Within DFT (r2SCAN), the Be interstitial in ZrHfO4 (Pc, #7) (chemically ordered alloy, most stable configuration on the diffusion path) (remark: a rival form or path lies close; not checked against measurements) is found to have a lowest principal value of the elastic dipole (positive if it expands the crystal) (charge +2, Fermi level at the valence band top) of -4.2 eV, a middle principal value of the elastic dipole (positive if it expands the crystal) (charge +2, Fermi level at the valence band top) of 5.1 eV and a highest principal value of the elastic dipole (positive if it expands the crystal) (charge +2, Fermi level at the valence band top) of 14.8 eV.
Within DD-r²SCAN, Cr on the Al site in wurtzite AlN (P63mc, #186) (most stable geometry for each charge state) (remark: not checked against measurements) is found to have a lowest principal value of the elastic dipole (positive if it expands the crystal) (charge -1, Fermi level at the valence band top) of -0.1 eV, a middle principal value of the elastic dipole (positive if it expands the crystal) (charge -1, Fermi level at the valence band top) of 13.8 eV and a highest principal value of the elastic dipole (positive if it expands the crystal) (charge -1, Fermi level at the valence band top) of 13.8 eV.
Within DFT (PBEsol), Ge on Si's site next to a vacancy of Si in 3C-SiC (F-43m) (in the lowest form on its migration path) (remark: not checked against measurements) is found to have a lowest principal value of the elastic dipole (positive if it expands the crystal) (charge 0) of -22.6 eV, a middle principal value of the elastic dipole (positive if it expands the crystal) (charge 0) of -13.0 eV and a highest principal value of the elastic dipole (positive if it expands the crystal) (charge 0) of 6.7 eV.
P on the Si site neighboring C on the N site in beta-Si3N4 (most stable geometry for each charge state) was studied in DD-r²SCAN (remark: not checked against measurements), where its lowest principal value of the elastic dipole (positive if it expands the crystal) (charge 0) equals -3.6 eV, its middle principal value of the elastic dipole (positive if it expands the crystal) (charge 0) equals 1.0 eV and its highest principal value of the elastic dipole (positive if it expands the crystal) (charge 0) equals 3.0 eV.
A Nb vacancy neighboring a substitutional Ge dopant in body-centered cubic Nb (in the most stable geometry along its diffusion pathway) was studied in DFT (r2SCAN) (remark: the same calculation in PBEsol missed its lab check), where its lowest principal value of the elastic dipole (positive if it expands the crystal) equals -13.8 eV, its middle principal value of the elastic dipole (positive if it expands the crystal) equals -13.8 eV and its highest principal value of the elastic dipole (positive if it expands the crystal) equals -11.0 eV.
W on the Al site in khatyrkite (Al2Cu) was studied in DFT (r2SCAN) (remark: not checked against measurements), where its lowest principal value of the elastic dipole (positive if it expands the crystal) equals -3.4 eV, its middle principal value of the elastic dipole (positive if it expands the crystal) equals -1.7 eV and its highest principal value of the elastic dipole (positive if it expands the crystal) equals -0.5 eV.
Within DFT (r2SCAN), Mn on Co's site in B20 CoSi (P213) (remark: not checked against measurements) is found to have a lowest principal value of the elastic dipole (positive if it expands the crystal) of 3.8 eV, a middle principal value of the elastic dipole (positive if it expands the crystal) of 3.8 eV and a highest principal value of the elastic dipole (positive if it expands the crystal) of 4.1 eV.
Within DD-r²SCAN, Si on the Al site in theta-Al2O3 (most stable geometry for each charge state) (remark: not checked against measurements) is found to have a lowest principal value of the elastic dipole (positive if it expands the crystal) (charge +1, Fermi level at the valence band top) of -5.0 eV, a middle principal value of the elastic dipole (positive if it expands the crystal) (charge +1, Fermi level at the valence band top) of -2.4 eV and a highest principal value of the elastic dipole (positive if it expands the crystal) (charge +1, Fermi level at the valence band top) of -0.4 eV.
Within DD-r²SCAN, In on the Ga site in beta-Ga2O3 (C2/m, #12) (most stable geometry for each charge state) (remark: not checked against measurements) is found to have a lowest principal value of the elastic dipole (positive if it expands the crystal) (charge 0) of 8.9 eV, a middle principal value of the elastic dipole (positive if it expands the crystal) (charge 0) of 10.5 eV and a highest principal value of the elastic dipole (positive if it expands the crystal) (charge 0) of 12.0 eV.
A W vacancy neighboring a substitutional Ge dopant in W (Im-3m, #229) (in the most stable geometry along its diffusion pathway) was studied in RPBE (remark: the same calculation in PBEsol missed its lab check), where its lowest principal value of the elastic dipole (positive if it expands the crystal) equals -14.0 eV, its middle principal value of the elastic dipole (positive if it expands the crystal) equals -10.7 eV and its highest principal value of the elastic dipole (positive if it expands the crystal) equals -10.7 eV.
F on O's site next to a vacancy of O in α-quartz SiO2 (P3221) (in its lowest form at each charge) was studied in hybrid DFT (HSE06) (remark: not checked against measurements), where its lowest principal value of the elastic dipole (positive if it expands the crystal) (charge -1, Fermi level at the valence band top) equals -10.3 eV, its middle principal value of the elastic dipole (positive if it expands the crystal) (charge -1, Fermi level at the valence band top) equals -3.8 eV and its highest principal value of the elastic dipole (positive if it expands the crystal) (charge -1, Fermi level at the valence band top) equals 1.9 eV.
A C vacancy neighboring a C vacancy in C (Fd-3m, #227) (most stable geometry for each charge state) was studied in DFT (r2SCAN) (remark: the spin is unsure), where its lowest principal value of the elastic dipole (positive if it expands the crystal) (charge -1, Fermi level at the valence band top) equals -5.4 eV, its middle principal value of the elastic dipole (positive if it expands the crystal) (charge -1, Fermi level at the valence band top) equals -1.7 eV and its highest principal value of the elastic dipole (positive if it expands the crystal) (charge -1, Fermi level at the valence band top) equals 4.9 eV.
Within DFT (r2SCAN), the Co interstitial in wurtzite GaN (P63mc, #186) (most stable geometry for each charge state) (remark: not checked against measurements) is found to have a lowest principal value of the elastic dipole (positive if it expands the crystal) (charge +1, Fermi level at the valence band top) of 7.7 eV, a middle principal value of the elastic dipole (positive if it expands the crystal) (charge +1, Fermi level at the valence band top) of 14.8 eV and a highest principal value of the elastic dipole (positive if it expands the crystal) (charge +1, Fermi level at the valence band top) of 14.8 eV.
W on Ti's site in C54 TiSi2 (Fddd) was studied in DFT (r2SCAN) (remark: not checked against measurements), where its lowest principal value of the elastic dipole (positive if it expands the crystal) equals -3.5 eV, its middle principal value of the elastic dipole (positive if it expands the crystal) equals -2.8 eV and its highest principal value of the elastic dipole (positive if it expands the crystal) equals -2.5 eV.
Within hybrid DFT (HSE06), N on O's site in Si2N2O (Cmc21) (in its lowest form at each charge) (remark: not checked against measurements) is found to have a lowest principal value of the elastic dipole (positive if it expands the crystal) (charge -1, Fermi level at the valence band top) of 0.7 eV, a middle principal value of the elastic dipole (positive if it expands the crystal) (charge -1, Fermi level at the valence band top) of 2.6 eV and a highest principal value of the elastic dipole (positive if it expands the crystal) (charge -1, Fermi level at the valence band top) of 9.8 eV.
The Li interstitial in cubic Y2O3 (Ia-3, #206) (in the most stable geometry along its diffusion pathway) was studied in DFT (PBEsol) (remark: not checked against measurements), where its lowest principal value of the elastic dipole (positive if it expands the crystal) (charge +1, Fermi level at the valence band top) equals 2.2 eV, its middle principal value of the elastic dipole (positive if it expands the crystal) (charge +1, Fermi level at the valence band top) equals 3.2 eV and its highest principal value of the elastic dipole (positive if it expands the crystal) (charge +1, Fermi level at the valence band top) equals 5.1 eV.
The Ca interstitial in c-Si (most stable geometry for each charge state) was studied in hybrid DFT (HSE06) (remark: the spin is unsure), where its lowest principal value of the elastic dipole (positive if it expands the crystal) (charge 0) equals 10.9 eV, its middle principal value of the elastic dipole (positive if it expands the crystal) (charge 0) equals 10.9 eV and its highest principal value of the elastic dipole (positive if it expands the crystal) (charge 0) equals 11.8 eV.
Within hybrid DFT (HSE06), Sc on the In site in cubic In2O3 (most stable geometry for each charge state) (remark: the supercell may bias an open shell's anisotropy; not checked against measurements) is found to have a lowest principal value of the elastic dipole (positive if it expands the crystal) (charge +1, Fermi level at the valence band top) of -2.6 eV, a middle principal value of the elastic dipole (positive if it expands the crystal) (charge +1, Fermi level at the valence band top) of -0.3 eV and a highest principal value of the elastic dipole (positive if it expands the crystal) (charge +1, Fermi level at the valence band top) of 1.1 eV.
The S interstitial in HfO2 (Pca21, #29) (in the most stable geometry along its diffusion pathway) was studied in DFT (r2SCAN) (remark: a rival form or path lies close; not checked against measurements), where its lowest principal value of the elastic dipole (positive if it expands the crystal) (charge -2, Fermi level at the valence band top) equals 15.0 eV, its middle principal value of the elastic dipole (positive if it expands the crystal) (charge -2, Fermi level at the valence band top) equals 29.6 eV and its highest principal value of the elastic dipole (positive if it expands the crystal) (charge -2, Fermi level at the valence band top) equals 35.3 eV.
The H interstitial in zinc blende GaSb (most stable geometry for each charge state) was studied in DFT (r2SCAN) (remark: not checked against measurements), where its lowest principal value of the elastic dipole (positive if it expands the crystal) (charge +1, Fermi level at the valence band top) equals 4.5 eV, its middle principal value of the elastic dipole (positive if it expands the crystal) (charge +1, Fermi level at the valence band top) equals 4.5 eV and its highest principal value of the elastic dipole (positive if it expands the crystal) (charge +1, Fermi level at the valence band top) equals 6.9 eV.
Within DFT (PBEsol), interstitial Li in alpha-quartz GeO2 (P3121) (in the lowest form on its migration path) (remark: not checked against measurements) is found to have a lowest principal value of the elastic dipole (positive if it expands the crystal) (charge +1, Fermi level at the valence band top) of 1.4 eV, a middle principal value of the elastic dipole (positive if it expands the crystal) (charge +1, Fermi level at the valence band top) of 1.8 eV and a highest principal value of the elastic dipole (positive if it expands the crystal) (charge +1, Fermi level at the valence band top) of 2.2 eV.
Within DD-r²SCAN, the H interstitial neighboring a P vacancy defect in zinc blende GaP (most stable geometry for each charge state) (remark: not checked against measurements) is found to have a lowest principal value of the elastic dipole (positive if it expands the crystal) (charge +2, Fermi level at the valence band top) of 4.4 eV, a middle principal value of the elastic dipole (positive if it expands the crystal) (charge +2, Fermi level at the valence band top) of 6.2 eV and a highest principal value of the elastic dipole (positive if it expands the crystal) (charge +2, Fermi level at the valence band top) of 6.2 eV.
Mo on Zn's site in wurtzite ZnO (P63mc) (in its lowest form at each charge) was studied in DFT (r2SCAN) (remark: not checked against measurements), where its lowest principal value of the elastic dipole (positive if it expands the crystal) (charge +2, Fermi level at the valence band top) equals 7.2 eV, its middle principal value of the elastic dipole (positive if it expands the crystal) (charge +2, Fermi level at the valence band top) equals 13.5 eV and its highest principal value of the elastic dipole (positive if it expands the crystal) (charge +2, Fermi level at the valence band top) equals 13.5 eV.
Within DFT (r2SCAN), Mg on the Al site in L12 ScAl3 (remark: not checked against measurements) is found to have a lowest principal value of the elastic dipole (positive if it expands the crystal) of 3.4 eV, a middle principal value of the elastic dipole (positive if it expands the crystal) of 3.6 eV and a highest principal value of the elastic dipole (positive if it expands the crystal) of 3.6 eV.